DFT results

We ran HSE06 on V_O–2H complex near the interface of a-SiO2 on a-InGaZnO4 (at a depth of 5.6 Å in amorphous SiO2 from interface 2) (remark: one site in one model; one charge is only metastable; the passivant doesn't stay bonded at the defect; includes a wider rearrangement of the stack; an unsure charge correction; its depth differs with its charge; this method missed its lab check) and found that its transition level above valence band of amorphous InGaZnO4 (+4/+2) is 3.57 eV and its transition level above valence band of amorphous InGaZnO4 (+4/0) is 2.64 eV.